We ran ωB97M-V/SMD//B3LYP-D4 with 12 explicit outer waters on aqueous-phase [Ca(C2H3O2)(H2O)6]+ (dodecahedral, singlet, ligand bound by 2 carboxyl O; ligand, in any protonation state: acetate) and found that its total charge on the outer waters from IAO population analysis is 0.32 e.

We ran ωB97M-V/SMD//B3LYP-D4 with 12 explicit outer waters on aqueous [NbO(O2)(OH)3(H2O)]²⁻ (pentagonal bipyramidal, singlet, ligand bound by 2 O; ligand, in any protonation state: peroxide) and found that its total charge on the outer waters from IAO population analysis is -0.51 e.